| Compound | Space group | Case | Functional | Remark | Result |
|---|---|---|---|---|---|
| m-zirconia | - | Au at the Zr position (AuZr), spin magnetic moments of 1 and 0 μB in charge states 0 and -1, respectively | HISS | one charge is never the lowest (negative U); such values missed their lab check | emission width at 0 K (electron capture at charge 0) 0.62 eV |
| Si dangling bond with three N back-bonds and added SH near the Si$_{3}$N$_{4}$ interface on the polar faces of GaN | - | interface 2 between GaN (N face, (000$\bar{1}$)) and amorphous Si$_{3}$N$_{4}$, 1.0 Å into the Si$_{3}$N$_{4}$ | DFT-HSE06 | one site in one model; the site was built around H, so may be tight; a lower structure may be missing; the passivant also bonds to other atoms; the passivant doesn't stay bonded at the defect; the defect moves or rebonds away from this site; not checked against measurements | binding energy (positive if bound) relative to a free SH radical (Fermi level at mid-gap of GaN) 2.64 eV |
| c-boron nitride | - | B self-interstitial (B$_{i}$), spin magnetic moments of 1 and 0 μB in charge states +2 and +1, respectively | HISS | one charge is never the lowest (negative U); one vibration describes it poorly; such barriers missed their lab check, and real ones can be far lower | classical capture barrier from the configuration-coordinate curves (hole capture at charge +1) 0.03 eV |
| fluorinated monoclinic ZrO2(-111), with 18.0 F per nm² | - | reaction Zr(HCOO)2* + 2 F* → Zr vacancy + ZrF2(HCOO)2(g) at a top Zr atom (originally bonded to 6 F; already out on the surface, 6.4 Å from its lattice site), in a rebuilt form of the surface, 1.33 nm² cell | ωB97M-V//r2SCAN+rVV10 | not checked against measurements; includes a rearrangement of the surface; the surface has many rebuilt forms, and lower ones may exist; the surface is metastable, as it has a lower form | desorption energy of the etch product 3.80 eV |
| clean α-quartz SiO$_{2}$(0001) with its dangling bonds closed by Si-O-Si linkages | - | reaction AlMe3 → AlMe2* + Me* (dissociative adsorption), lateral cell size 1.44 nm² | rev-vdW-DF2//r2SCAN+rVV10 | not checked against measurements; another bond may react more easily; may be largely strain | reaction energy (from the separated reactants to the product) 1.50 eV |
| a-In-W-Zn-O (In:W:Zn = 3:1:2) containing an H_i defect | - | N = 155 atoms, sample 4 | r2SCAN + transition-state theory | a learned potential made the glass; the activation energy is too high, to judge by measurements on In-Ga-Zn oxides | activation energy of the defect's diffusivity (charge +1, 100 to 400 °C) 1.49 eV; log10 of the diffusivity's Arrhenius prefactor in cm²/s (charge +1, 100 to 400 °C) -2.1 |
| trimolybdenum silicide (Mo$_{3}$Si) | Pm$\bar{3}$n | free-standing 0.59 nm diameter [111] nanowire, wire stoichiometry Mo$_{12}$Si$_{4}$, 16 atoms in the 1D unit cell, temperature 300 K, axial current flow | DFT-r2SCAN | not checked against measurements; magnetic here, unlike the bulk, perhaps spuriously; functionals differ widely on its moments | ballistic conductance (Fermi level shifted by -0.2 eV) 0.709 G₀; ballistic conductance (Fermi level shifted by -0.1 eV) 0.206 G₀; ballistic conductance (Fermi level shifted by +0.1 eV) 0.302 G₀; ballistic conductance (Fermi level shifted by +0.2 eV) 1.35 G₀ |
| decomposition of surface-bound BH$_{2}$OC(CH$_{3}$)(CHC(CH$_{3}$)(O)) to adsorbed acetylacetonate and adsorbed BH$_{2}$ on rhodium (100) | - | acac: acetylacetonate | RPBE//rev-vdW-DF2 | a lower, chelated state may have been missed; further bonds break past the saddle | activation barrier from the adsorbed reactant 0.77 eV |
| amorphous In-Ga-Zn oxide (In:Ga:Zn = 1:4:1) | - | O atom (bonded to 3 Ga and 1 Zn; 3.20 Å from the defect) at interstitial H (charge -1; as H on metal; nearest metals Ga at 1.6 Å, Ga at 1.6 Å, Ga at 2.5 Å, Ga at 3.1 Å and Ga at 3.3 Å) | DFT-r2SCAN | not checked against measurements; a learned potential made the glass; usually not the lowest form at this charge; includes a lasting rearrangement of the glass; without the cell's charged background, about 0.2 eV higher per unit of positive charge; with the core hole its sign may differ | initial-state O 1s binding-energy shift (relative to its element's mean in the defect-free film) 0.24 eV; initial-state O 1s binding-energy shift (relative to the same atom without the defect) -0.08 eV |
| additional He atom in a-TaN | - | in one cell, at the most stable site, with nearby atoms N 2.36, N 2.40, N 2.48, N 2.53, N 2.57, N 2.63, Ta 2.81, Ta 2.81, Ta 2.89, Ta 3.00, Ta 3.08, Ta 3.13, Ta 3.22, Ta 3.36, Ta 3.36, Ta 3.37 Å away, without zero-point energy | RPBE on rescaled r2SCAN geometries | not checked against measurements; a learned potential made the glass | solution energy at the most stable site (per atom, from He gas) 0.75 eV |
| α-In$_{2}$Se$_{3}$-type monolayer of In$_{2}$Se$_{2}$Te (Se-In-Te-In-Se from the bottom) | - | coherent polarization switching at fixed lattice, from fourfold-coordinated metal at the bottom and sixfold at the top, s = path length over all atoms | r2SCAN+rVV10 | not checked against measurements | electrostatic potential step at s = 0.29 Å (vacuum above minus below) -1.14 V; electrostatic potential step at s = 0.57 Å (vacuum above minus below) -1.11 V; electrostatic potential step at s = 0.87 Å (vacuum above minus below) -1.04 V; electrostatic potential step at s = 1.12 Å (vacuum above minus below) -0.98 V; electrostatic potential step at s = 1.46 Å (vacuum above minus below) -0.83 V; electrostatic potential step at s = 1.76 Å (vacuum above minus below) -0.66 V |
| monoclinic hafnium oxide | P2$_{1}$/c | H–O complex (H$_{i}$–O$_{i}$), spin magnetic moments of 1 and 0 μB in charge states -2 and -3, respectively, metastable in charge state -2 | HISS + one-dimensional multiphonon theory with HSE06 coupling | one charge is never the lowest (negative U); the pair isn't bound at some charges; the host also self-traps holes; from an extrapolated curve; other routes probably dominate; such values missed their lab check badly, and real capture can be far faster | direct multiphonon capture cross-section at 300 K (hole capture at charge -3) 5.6e-20 cm² |
| GaN in the flat-layer P6_3/mmc-type hexagonal structure (planarity imposed), with Mg on 8.33% and Zr on 8.33% of cation sites | - | epitaxially strained to the (0001) plane of the wurtzite phase at -2% biaxial strain, single Ga$_{40}$Mg$_{4}$Zr$_{4}$N$_{48}$ SQS | DFT (LDA) | not checked against measurements | lattice constant a 3.143 Å; lattice constant c 5.171 Å |
| a-GaZnO (Ga:Zn = 2:1) | - | O atom (bonded to 2 Ga and 1 Zn; 3.34 Å from the defect) at interstitial H (charge -1; as H on metal; nearest metals Ga at 1.6 Å, Zn at 2.1 Å, Zn at 2.8 Å, Ga at 2.9 Å and Zn at 3.5 Å) | HSE06 on r2SCAN geometries | such values missed their lab check; a learned potential made the glass; usually not the lowest form at this charge; includes a lasting rearrangement of the glass | quadrupole coupling C_Q of ¹⁷O 3.62 MHz |
| oxygen-doped 4H-SiC (P6_3mc) containing 1.3×10²¹ cm⁻³ of substitutional O_C (2.78% of that sublattice) | - | neutral dopant in a periodic supercell, quasi-cubic site with 4 Si neighbors, undoped r2SCAN lattice parameters, C$_{s}$ site symmetry, without SOC | DFT-r2SCAN | not checked against measurements; another form is close in energy, and other methods may prefer it; other states lie between the host-like edges | calculated change in the band gap on doping (between the host-like band edges) 0.065 eV |
| bulk MgF2 | P42/mnm | etch reaction MgF2(s) + 2 CH3CN(g) → MgF2(CH3CN)2(g) | RPBE//r2SCAN+rVV10 | only r2SCAN+rVV10 has a lab check's verdict | overall reaction energy per atom removed 1.65 eV |
| reaction AlH3(N(CH3)3)* → AlH2(N(CH3)3)* + H* on Al-terminated θ-CuAl2(001) precovered with 0.5 iPr-amd per nm² | - | 1.83 nm² cell, iPr-amd: N,N'-diisopropylacetamidinate | RPBE//rev-vdW-DF2 | the clean surface's cell may differ in width | energy of the transition state less that on the clean surface, both relative to the gas 0.10 eV |
| bare Co(0001) surface | - | ordered monolayer of the phosphonic acid C11H26NO3P (R-PO(OH)2 → RPO3H* + ½ H2, R = 11-aminoundecyl), 3.81 molecules per square nanometre, with 1 in the computational cell | rev-vdW-DF2 | this kind of calculation missed its lab check; such tilts were far too large | tilt of the tails from the surface normal 52 degrees |
| 4H-silicon carbide | - | C–F complex (CSi–FC), on h-site Si and k-site C, then h-site C and h-site Si after taking an electron, spin moment 1 μB for charge -2 and 0 μB for charge -3, metastable state at charge -3 | DFT-r2SCAN | one charge is never the lowest (negative U); one charge would lose its carrier to a band; such energies were too low in their lab check | vertical photoionization energy (electron release from charge -3) 0.18 eV; vertical emission energy if radiative (hole capture at charge -3) 2.43 eV |
| a-InZnO (In:Zn = 5:1) | - | O atom (bonded to 4 In; 3.11 Å from the defect) at an O vacancy holding one H (charge -1; as H on metal; the missing O was bonded to 3 In; nearest metals In at 1.8 Å, In at 2.1 Å, In at 2.4 Å, In at 3.4 Å and In at 3.6 Å) | LAK on r2SCAN geometries | such values missed their lab check; a learned potential made the glass; it may ionize in a larger cell; metals trap two of the electrons, and in HSE06 such forms are almost never as stable as charge +1 | quadrupole coupling C_Q of ¹⁷O -1.73 MHz |
| perovskite CaTiO3 with 1 In for Ti and 1 Ta for Ti in 8 formula units | - | lowest arrangement found, stress-free, space group P1, pseudocubic axes a ≤ b ≤ c | r2SCAN+rVV10 | this method missed its lab check; the cell is polar, so this may be a frozen ferroelectric's response | soft-mode frequency along a 79 cm-1; soft-mode frequency along b 94 cm-1; soft-mode frequency along c 79 cm-1; soft-mode share of the ionic permittivity along a 0.40; soft-mode share of the ionic permittivity along b 0.17; soft-mode share of the ionic permittivity along c 0.33 |
| surface reaction WO$_{2}$Cl$_{2}$(ad) → WO$_{2}$Cl(ad) + Cl(ad) on the Si termination of tetragonal WSi$_{2}$(112) in the presence of preadsorbed Si (14.5 atoms per nm²) | - | lateral cell area: 1.24 nm² | harmonic transition-state theory on rev-vdW-DF2 | this method missed its lab check on clean surfaces' barriers; the surface itself rearranges; the search may have missed a lower arrangement of the layer; may be too fast, as any rise to the separated fragments isn't counted | log10 of the forward rate constant in s⁻¹ (200 °C) 8.2; log10 of the forward rate constant in s⁻¹ (300 °C) 8.8; log10 of the forward rate constant in s⁻¹ (400 °C) 9.2 |
| initially bare monoclinic WO$_{3}$ (001) surface after exchanging 5.5 O nm⁻² for 2 Cl apiece | - | reaction O(surface) + Cl2(g) → 2 Cl(surface) + 1/2 O2(g), A = 1.08 nm² per surface cell | RPBE//r2SCAN+rVV10 | not checked against measurements; a rebuilt layer, which a real surface needn't reach | mean reaction energy (from zero up to this coverage) 1.14 eV |
| non-crystalline In–Ga–Zn oxide with [In]:[Ga]:[Zn] = 3:2:1 | - | O atom (bonded to 1 Ga and 2 Zn; 3.75 Å from the defect) at an O vacancy holding two H (charge +2; as one H on metal and a hydroxyl; the missing O was bonded to 3 In and 1 Ga; nearest metals In at 2.1 Å, In at 2.2 Å, Ga at 2.4 Å, In at 2.4 Å and Ga at 3.7 Å) | HSE06 on r2SCAN geometries | such values missed their lab check; a learned potential made the glass | quadrupole coupling C_Q of ¹⁷O 5.62 MHz |
| gas-phase ion-pair formation e⁻ + ZrCl3(hmds) → ZrCl2(hmds)⁺ (rearranged) + Cl⁻ + e⁻ | - | hmds: bis(trimethylsilyl)amido | r2SCAN-D4//ωB97X-D3(BJ) | not checked against measurements | thermochemical threshold energy at 0 K 7.01 eV |
| atomic N adsorbed on Al/Co-terminated CoAl(110) precovered with 5.5 Al(CH3) per nm² | - | 0.91 nm² cell | r2SCAN+rVV10//rev-vdW-DF2 | the same calculation in rev-vdW-DF2 missed its lab check on clean surfaces; the slab's lower magnetic state isn't used | formation energy (against NH3(g) and H2(g)) 0.39 eV; change in adsorption energy from the clean surface (positive if weaker) 0.37 eV |
| the reaction CH2OH* → HCHO* + H* on Al-terminated NiAl(100) | - | - | harmonic transition-state theory on r2SCAN+rVV10//rev-vdW-DF2 | the same calculation in rev-vdW-DF2 missed its lab check on barriers | log10 of the forward rate constant in s⁻¹ (200 °C) 8.3; log10 of the forward rate constant in s⁻¹ (300 °C) 9.1; log10 of the forward rate constant in s⁻¹ (400 °C) 9.6; log10 of the backward rate constant in s⁻¹ (300 °C, per site at unit coverages) 0.2 |
| gas-phase dissociative electron attachment e⁻ + NbCl4(NEtMe) → NbCl4⁻ + NEtMe | - | - | r2SCAN-D4//ωB97X-D3(BJ) | not checked against measurements | thermochemical threshold energy at 0 K 0.04 eV |
| P in a subsurface interstitial site below the Si-terminated (10$\bar{1}$1) face of MoSi$_{2}$ in its hexagonal form | - | 1.4 × 10¹⁴ P atoms/cm², most stable position down to a depth of 2.15 Å | rev-vdW-DF2 | a host atom moved far off its site; metastable, as a structure with a displaced host atom lies over 1 eV lower | largest displacement of a host atom 1.36 Å; strain energy of the host lattice 3.96 eV |
| extra hydrogen atom in an interstitial position near the boundary between SiO$_{2}$ (amorphous) and MoS$_{2}$ (monolayer) | - | ML MoS$_{2}$, d = 0.4 Å from interface 1, coordinated by 1 O for q = +1 and by 1 H for q = -1 | TASK | one site in one model; a metastable level in HSE06; includes a wider rearrangement of the stack; its depth differs with its charge; the same calculation in HSE06 missed its lab check | transition level above valence band of monolayer MoS2 (+1/0) 1.38 eV |
| W2N | I41/amd | free-standing 0.55 nm diameter [110] nanowire, 12 atoms per repeat, as W8N4, 300 K, current along the wire | PBEsol + non-self-consistent spin-orbit coupling on rescaled r2SCAN geometries | not checked against measurements; partly reconstructed from the ideal cut; functionals differ widely on its moments; its moments gain little, and may vanish with more k-points; run without spin, though it may be magnetic | ballistic conductance 0.916 G₀; ballistic conductance per cross-sectional area 0.300 ×10¹⁵ S/m²; ratio to the bulk's ballistic conductance per area 0.340; ratio to the bulk's conductivity (at the same constant relaxation time) 0.0849 |
| transition state of the gas-phase abstraction Mo((CH3)3CN)2Cl2 + SiCl3 → Mo((CH3)3CN)2Cl + SiCl4 | - | on the doublet surface | ωB97X-D3(BJ) | - | magnitude of the imaginary frequency 35 cm-1; Mo-Si distance (additional bond between the two reactants) 2.78 Å; Mo-Si Mayer bond order (additional bond between the two reactants) 0.43; total Hirshfeld charge on the first reactant's atoms 0.05 e; net spin population on the first reactant's atoms 0.54 |